DFT results

At the DFT-r2SCAN level, RhBi on GaN(0001) shows an interface energy of 1.66 J m⁻². According to DFT-r2SCAN, NiGa on diamond(001) has an interface energy of 4.29 J m⁻². According to DFT-r2SCAN, Hf2Au on BeTe(001) has an interface energy of 0.75 J m⁻². At the DFT-r2SCAN level, TiNi₂Ga/β-Ga₂O₃ (2̄01) shows an interface energy of -0.22 J m⁻².